According to r²SCAN+rVV10, Sb2SeSI2 [Pm] has a mean Bader charge (Sb) of 1.11 e, a mean Bader charge (Se) of -0.58 e, a mean Bader charge (S) of -0.80 e and a mean Bader charge (I) of -0.42 e.

At the r²SCAN level, Ba1 In1 Mg1 [#12] shows a mean Bader charge (Ba) of 1.11 e, a mean Bader charge (Mg) of 0.64 e and a mean Bader charge (In) of -1.75 e.

According to r²SCAN, Al1 Fe1 Sc2 [#123] has a mean Bader charge (Sc) of 1.35 e, a mean Bader charge (Fe) of -1.51 e and a mean Bader charge (Al) of -1.20 e.

At the r²SCAN level, Nb1 Ti3 [#38] shows a mean Bader charge (Ti) of 0.22 e and a mean Bader charge (Nb) of -0.66 e.

According to r²SCAN+rVV10, Bi1 Cl6 Cs1 Na2 [#146] has a mean Bader charge (Cs) of 0.88 e, a mean Bader charge (Na) of 0.88 e, a mean Bader charge (Bi) of 1.75 e and a mean Bader charge (Cl) of -0.73 e.

According to r²SCAN+rVV10, C8H12F6N3P [#2] has a mean Bader charge (C) of 0.46 e, a mean Bader charge (H) of 0.11 e, a mean Bader charge (P) of 3.99 e, a mean Bader charge (N) of -1.33 e and a mean Bader charge (F) of -0.83 e.

According to r²SCAN, Pt3 Rh3 V2 [#6] has a mean Bader charge (V) of 1.37 e, a mean Bader charge (Rh) of -0.25 e and a mean Bader charge (Pt) of -0.66 e.

At the r²SCAN level, Ni3SnSb5 [P2/m] shows a mean Bader charge (Ni) of -0.35 e, a mean Bader charge (Sn) of 0.41 e and a mean Bader charge (Sb) of 0.13 e.

At the r²SCAN+rVV10 level, In1 Mg1 Te2 [#166] shows a mean Bader charge (Mg) of 1.60 e, a mean Bader charge (In) of 0.74 e and a mean Bader charge (Te) of -1.17 e.

According to r²SCAN+rVV10, C11H11Br2NO5 [P-1] has a mean Bader charge (C) of 0.42 e, a mean Bader charge (H) of 0.12 e, a mean Bader charge (O) of -1.07 e, a mean Bader charge (N) of -0.60 e and a mean Bader charge (Br) of -0.03 e.

At the r²SCAN+rVV10 level, CuVO4 [Imma] shows a mean Bader charge (Cu) of 1.41 e, a mean Bader charge (V) of 2.29 e and a mean Bader charge (O) of -0.93 e.

At the r²SCAN+U level, Eu2 Mn1 O7 Si2 [#113] shows a mean Bader charge (Eu) of 1.65 e, a mean Bader charge (Mn) of 1.50 e, a mean Bader charge (Si) of 3.30 e and a mean Bader charge (O) of -1.63 e.